[DFT (r2SCAN)] Sn4Al2Fe3 [#63]: bulk modulus = 82 GPa